We ran HSEsol on a (100)-cut slab of intermetallic Nb₂In₅ (approximately 10 Å thick) and found that its D(E) averaged from about 0.2 eV below to about 0.2 eV above EF is 0.642 states/eV per atom.